Computed values

* IrPtSi₂ in Pmc2₁, 3 + 3 superlattice: r2SCAN meta-GGA mean distance from Ir to its 10 nearest neighbours 2.641 Å